H/ML-MoS2 at 1.4 H per nm², 1.40 nm² surface cell
functional: r²SCAN+rVV10
remark: from a provisional projection
H-S ICOHP (avg.), added H attached to 1 S: -5.96 eV
mean H-S bond order (ICOBI) for added H bonded to 1 S: 0.70